{"compound": "Ba2S3", "space_group": "I41md", "system": "+4.5% uniaxial strain along [001], other dimensions held", "method": "PBEsol", "hole mass (harmonic mean over directions) [m_e]": 1.292, "energy relative to the unstrained cell [meV/atom]": 12.36, "uniaxial stress, positive in tension [GPa]": 3.056}
{"compound": "ordered Rb0.5Li0.5TaO3", "space_group": "R32", "system": "keeping the KLiTa2O6 lattice", "method": "r2SCAN", "hole mass (harmonic mean over directions) [m_e]": 1.854}
{"compound": "BN", "space_group": "P63/mmc", "system": "-1% biaxial strain in the (0001) plane", "method": "LDA", "remark": "doubtful", "hole mass (harmonic mean over directions) [m_e]": 1.087}
{"compound": "Bi2SbAsSe3Te3", "system": "sheet, -1% biaxial strain in its plane", "method": "PBEsol", "remark": "doubtful", "hole mass (harmonic mean over directions) [m_e]": 0.472}